tetragonal B₂C₂Y [P4/mbm, No. 127], compare: mixture
functional: PBEsol against the same mixture
PBEsol energy relative to the mixture of competing phases: -25 meV per atom

Ba2Cu3O4Br2 [I4/mmm], compare: mixture
functional: PBEsol against the same mixture
PBEsol energy relative to the mixture of competing phases: 6 meV per atom

orthorhombic As₂Fe₃P₄ [Pnnm, No. 58], compare: mixture
functional: PBEsol against the same mixture
PBEsol energy relative to the mixture of competing phases: 19 meV per atom

hexagonal B₂Ir₃La [P6/mmm, No. 191], compare: mixture
functional: PBEsol against the same mixture
PBEsol energy relative to the mixture of competing phases: 14 meV per atom

trigonal CaCl₆LiRh [P3̄1c, No. 163], compare: mixture
functional: PBEsol against the same mixture
PBEsol energy relative to the mixture of competing phases: 46 meV per atom

Sr2ThO4 [Pbam], compare: mixture
functional: PBEsol against the same mixture
PBEsol energy relative to the mixture of competing phases: 31 meV per atom

CsCu3Se2 [P-3m1], compare: mixture
functional: PBEsol against the same mixture
PBEsol energy relative to the mixture of competing phases: 75 meV per atom

tetragonal O₆Sr₂TiZr [I4/m, No. 87], compare: mixture
functional: PBEsol against the same mixture
PBEsol energy relative to the mixture of competing phases: 13 meV per atom

tetragonal LaSbZn [P4/nmm, No. 129], compare: mixture
functional: PBEsol against the same mixture
PBEsol energy relative to the mixture of competing phases: 240 meV per atom

rhombohedral Bi₂Ge₃Te₆ [R3̄m, No. 166], compare: mixture
functional: PBEsol against the same mixture
PBEsol energy relative to the mixture of competing phases: -24 meV per atom

rhombohedral BeFO₃P [R3, No. 146], compare: mixture
functional: PBEsol against the same mixture
PBEsol energy relative to the mixture of competing phases: 16 meV per atom

monoclinic O₁₅Se₇Sr [Pm, No. 6], compare: mixture
functional: PBEsol against the same mixture
PBEsol energy relative to the mixture of competing phases: 52 meV per atom

triclinic ordered Au₃Se₀.₅S₁.₅ [P1, No. 1], compare: mixture
functional: PBEsol against the same mixture
PBEsol energy relative to the mixture of competing phases: 36 meV per atom

triclinic CuGdK₂Mo₂O₁₀ [P1̄, No. 2], compare: mixture
functional: PBEsol against the same mixture
PBEsol energy relative to the mixture of competing phases: 32 meV per atom

marcasite LiO2 [Pnnm], compare: mixture
functional: PBEsol against the same mixture
PBEsol energy relative to the mixture of competing phases: -7 meV per atom

rhombohedral BiGe₂NaO₆ [R3, No. 146], compare: mixture
functional: PBEsol against the same mixture
PBEsol energy relative to the mixture of competing phases: 101 meV per atom